crystal & symmetry & case & method & remark & result \\
\hline
HfTiN2 & C2/m & (010) surface, 6.1 Å film & r²SCAN & doubtful: it includes the strain energy of another functional's geometry & surface energy 3.03 J/m² \\
Ag2TaSbO6 & R-3, #148 & - & GGA-PBE & - & mean electron effective mass 0.29 electron masses \\